Simulation summary

## Pt6ZnAl (P4/mmm)
SCAN results
density of states within about 0.4 eV of the Fermi level: 0.570 states/eV per atom

## In2PSb (R3m), Cd_In center (next to 1 P and 3 Sb), 1 in 14
RPBE results
density of states within about 0.4 eV of the Fermi level: 0.129 states/eV per atom

## antifluorite Mg2Sn (Fm-3m), neutral V_Mg center, 24-atom cell
GGA-PBE results
density of states within about 0.4 eV of the Fermi level: 0.255 states/eV per atom

## Pb2Ge2SeS2Te3 (Cm)
optB88-vdW results
density of states within about 0.4 eV of the Fermi level: 0.400 states/eV per atom

## Si2GeSn (P3m1)
DFT-LDA results
density of states within about 0.4 eV of the Fermi level: 0.073 states/eV per atom

## Si7C (P-4m2), B substituting for C, 1 in 4
r²SCAN results
density of states within about 0.4 eV of the Fermi level: 0.115 states/eV per atom

## IrPdSi2 (Pmn21), Zn substituting for Pd, 25% Zn
GGA-PBEsol results
density of states within about 0.4 eV of the Fermi level: 0.280 states/eV per atom

## TaWMoS6, neutral S vacancy (next to 1 Mo and 2 Ta) in a sheet, 27-atom cell
r²SCAN results
density of states within about 0.4 eV of the Fermi level: 0.368 states/eV per atom